{"compound": "orthorhombic CGeSi2", "space_group": "Pmn21", "system": "(100)-oriented surface, 9.7 Å thick film", "method": "GGA-PBEsol", "calculated band gap [eV]": 0.32}